First-principles data

## double perovskite Ca2ScNbO6, at 600 K
DFT-r2SCAN results
lattice thermal conductivity along the a axis: 2.9 W/(m K)
κL along b: 2.7 W/(m K)
lattice thermal conductivity along the c axis: 2.9 W/(m K)